We ran GGA-PBEsol on Au5Zn2 (C2/c) and found that its compression modulus is 153 GPa.
We ran PET-OMat-S (machine-learned potential) on Cs2BaCd2S4 (C2/m) and found that its compression modulus is 19 GPa.